Calculated properties

Compound & Symmetry & Case & Method & Remark & eQV_zz/h at the ⁷⁵As nucleus [MHz] & EFG asymmetry (V$_{xx}$ − V$_{yy}$)/V$_{zz}$ & Atomic spin population (Voronoi partitioning) [electrons] & N$_{s}$↑ − N$_{s}$↓ in the atom's PAW sphere [electrons] & N$_{p}$↑ − N$_{p}$↓ in the atom's PAW sphere [electrons] & d contribution to the site's PAW-sphere spin magnetisation [electrons] \\
\hline
zinc-blende GaAs & F-43m & Pd on Ga's site, charge -1, spin 1, about C3v symmetry, nucleus: As with 3 Ga at 2.41 Å and 1 Pd at 2.46 Å, 2.46 Å from the atom with the most spin & HSE06 & the ground state is unsure; sensitive to the k-mesh & -87.1 & 0.00 & 0.019 & -0.002 & 0.003 & 0.004 \\